{"formula": "decomposition of adsorbed Ru(PF3)5 to adsorbed Ru(PF3)4 and PF3 over the ruthenium (0001) surface with 1.9 preadsorbed PF3 per square nanometer", "case": "1.59 nm² of surface per periodic cell", "xc": "RPBE//rev-vdW-DF2", "remark": "any barrier to entering the layer is left out; the saddle is mainly another motion than the bond's breaking; further bonds break past the saddle", "TS energy vs. gas-phase reactant [eV]": 2.09}